First-principles data

Within rev-vdW-DF2, the reaction Ru(dmbd)(CO)3* → Ru(CO)3* + dmbd* on Al-terminated RuAl(100) (dmbd: 2,3-dimethylbutadiene) (remark: this method missed its lab check; DFT didn't follow the whole path) is found to have an activation energy from the adsorbed reactant of 0.41 eV and an energy of the activated complex relative to the reactant in the gas phase of -0.87 eV. Al(C2H5)2Cl(a) → Al(C2H5)Cl(a) + C2H5(a), IrAl(110), Al/Ir termination was studied in r2SCAN+rVV10//rev-vdW-DF2 (remark: the same calculation in rev-vdW-DF2 missed its lab check), where its activation energy from the adsorbed reactant equals 0.09 eV and its energy of the activated complex relative to the reactant in the gas phase equals -2.33 eV. Ru(10-15): cyclo[C(CHC)CHCHCHCHCH]* → cyclo[C(CC)CHCHCHCHCH]* + H* was studied in rev-vdW-DF2 (remark: this method missed its lab check), where its activation energy from the adsorbed reactant equals 0.81 eV. Within RPBE//rev-vdW-DF2, SiCl2CH3* → SiClCH3* + Cl* on the Si-terminated (10-11) surface of hexagonal MoSi2 is found to have an activation energy from the adsorbed reactant of 0.51 eV.